Computed values

| crystal | space group | method | remark | average volume per atom [A^3/atom] |
|---|---|---|---|---|
| TaCu4Al5 | P4/mmm | PET-OMat-S (machine-learned potential) | doubtful: it relaxed to a cell whose proportions differ from the given one's by over 8% | 14.0 |
| Pt₂Ti₃Al₅ | P4/mmm | r2SCAN | - | 15.4 |